{"formula": "gaseous NiF(OH)⁺", "case": "quartet, cation of: fluoro(hydroxo)nickel", "xc": "ωB97X-D3(BJ)", "d(Ni–F) [Å]": 1.657, "d(Ni–O) [Å]": 1.711, "angle between the Ni–F and Ni–O bonds [°]": 172}